{"compound": "P segregated at the Σ5 (210)[001] symmetric tilt grain boundary in bcc Mo", "system": "site of lowest segregation energy, one solute atom per 0.89 nm²", "method": "DFT-r2SCAN", "smallest P-Mo spacing around the P solute [Å]": 2.45, "Q_Bader(P solute) [e]": -1.22, "atomic volume of the P solute (Voronoi) [Å3]": 12.9}